Calculated properties

[r2SCAN] MoNi4Pd3 (I4/mmm): Mo 4d projected DOS at the Fermi level (states/eV per Mo atom) = 1.21, Ni 3d projected DOS at the Fermi level (states/eV per Ni atom) = 0.68, Pd 4d projected DOS at the Fermi level (states/eV per Pd atom) = 0.51
[r2SCAN] Y2Ru3Sn5 (Ibam): Y 4d projected DOS at the Fermi level (states/eV per Y atom) = 0.23, Ru 4d projected DOS at the Fermi level (states/eV per Ru atom) = 0.33, Sn 5s projected DOS at the Fermi level (states/eV per Sn atom) = 0.013, Sn 5p projected DOS at the Fermi level (states/eV per Sn atom) = 0.12
[r2SCAN] La3Ni4In7 (C2/m): La 5d projected DOS at the Fermi level (states/eV per La atom) = 0.73, La 4f projected DOS at the Fermi level (states/eV per La atom) = 0.081, Ni 3d projected DOS at the Fermi level (states/eV per Ni atom) = 0.45, In 5s projected DOS at the Fermi level (states/eV per In atom) = 0.050, In 5p projected DOS at the Fermi level (states/eV per In atom) = 0.40
[r2SCAN] TaPt5 (Cmmm): Ta 5d projected DOS at the Fermi level (states/eV per Ta atom) = 0.49, Pt 5d projected DOS at the Fermi level (states/eV per Pt atom) = 0.61
[r2SCAN+rVV10] Cu2Sb2Se5 (C2/m): Cu 3d projected DOS at the Fermi level (states/eV per Cu atom) = 0.56, Sb 5s projected DOS at the Fermi level (states/eV per Sb atom) = 0.059, Sb 5p projected DOS at the Fermi level (states/eV per Sb atom) = 0.10, Se 4p projected DOS at the Fermi level (states/eV per Se atom) = 0.63
[r2SCAN] La4GaSnO (Cmcm): La 5d projected DOS at the Fermi level (states/eV per La atom) = 0.96, La 4f projected DOS at the Fermi level (states/eV per La atom) = 0.10, Ga 4s projected DOS at the Fermi level (states/eV per Ga atom) = 0.014, Ga 4p projected DOS at the Fermi level (states/eV per Ga atom) = 0.32, Sn 5s projected DOS at the Fermi level (states/eV per Sn atom) = 0.007, Sn 5p projected DOS at the Fermi level (states/eV per Sn atom) = 0.16
[r2SCAN] Mn3Rh12Ir (P4/mmm): Mn 3d projected DOS at the Fermi level (states/eV per Mn atom) = 0.50, Rh 4d projected DOS at the Fermi level (states/eV per Rh atom) = 1.03, Ir 5d projected DOS at the Fermi level (states/eV per Ir atom) = 1.07
[r2SCAN] Ba2RhIr3Sb4 (P-4m2): Ba 5d projected DOS at the Fermi level (states/eV per Ba atom) = 0.39, Rh 4d projected DOS at the Fermi level (states/eV per Rh atom) = 0.73, Ir 5d projected DOS at the Fermi level (states/eV per Ir atom) = 0.48, Sb 5s projected DOS at the Fermi level (states/eV per Sb atom) = 0.024, Sb 5p projected DOS at the Fermi level (states/eV per Sb atom) = 0.34